Q: What does r²SCAN give for La2Ag2O2SeS in P4mm, no. 99?
A: The silver electric field gradient (V_zz) is 1.55 ×10²¹ V/m², the (V_xx − V_yy)/V_zz at the Ag site is 0.94, the oxygen electric field gradient (V_zz) is 0.39 ×10²¹ V/m², the (V_xx − V_yy)/V_zz at the O site is 0.77, the magnitude of e²qQ/h at the O site is 0.244 MHz and the highest pure quadrupole resonance frequency of oxygen is 0.067 MHz.

Task: estimate the r²SCAN result for lead(II) squarate (PbC4O4) in I41/amd, no. 141.
Answer: lead electric field gradient (V_zz) -7.66 ×10²¹ V/m², (V_xx − V_yy)/V_zz at the Pb site 0.00, oxygen electric field gradient (V_zz) -11.0 ×10²¹ V/m², (V_xx − V_yy)/V_zz at the O site 0.80, magnitude of e²qQ/h at the O site 6.82 MHz and highest pure quadrupole resonance frequency of oxygen 1.86 MHz

Task: estimate the r²SCAN result for Ca3Rh3Si2 in Pnma, no. 62.
Answer: silicon electric field gradient (V_zz) 2.38 ×10²¹ V/m² and (V_xx − V_yy)/V_zz at the Si site 0.84

Q: What does r2SCAN+rVV10 give for C24H32N2O4 in P-1, no. 2?
A: The nitrogen electric field gradient (V_zz) is -7.91 ×10²¹ V/m², the (V_xx − V_yy)/V_zz at the N site is 0.04, the magnitude of e²qQ/h at the N site is 3.91 MHz and the highest pure quadrupole resonance frequency of nitrogen is 2.97 MHz.